formula	system	functional	remark	result
hydroxylated bixbyite In2O3(111), with 3.4 bridging OH per nm², after replacing 2.3 OH per nm² by Br	1.78 nm² cell	r2SCAN+rVV10	from a provisional projection	mean ICOHP of the intact In–O back bonds before modification, for surface In bonded to 1 Br of the added atoms -3.46 eV; final-state average ICOHP of the unbroken back bonds to O of surface In atoms having 1 added Br neighbors -3.54 eV
rearranged form of bare monoclinic HfO2(001), after replacing 8.5 O per nm² by S	1.05 nm^2 surface supercell	r2SCAN+rVV10	a rebuilt layer, which a real surface needn't reach; from a provisional projection	mean ICOHP of the intact Hf–O back bonds before modification, for surface Hf bonded to 2 S of the added atoms -4.29 eV; final-state average ICOHP of the unbroken back bonds to O of surface Hf atoms having 2 added S neighbors -4.12 eV